formula  symmetry  case  functional  shortest Ta–C separation, defect charge +3 [Å]  shortest Ta–C separation, defect charge +1 [Å]  shortest Ta–B separation, defect charge -1 [Å]  shortest Ta–B separation, defect charge -3 [Å]
B4C (boron carbide)  Cm  tantalum at an interstitial site (Ta_i)  DD-RSH-CAM  1.96  2.00  2.07  2.02